Q: What does the learned potential PET-MAD (on structures that it relaxed and DFT didn't) give for cubic Cr$_{2}$Ti [#227] (ion: Cr, by: vacancy)?
A: The migration barrier for Cr by vacancies, by a learned potential is 0.51 eV and the migration barrier for Cr by vacancies in all three directions, by a learned potential is 0.51 eV.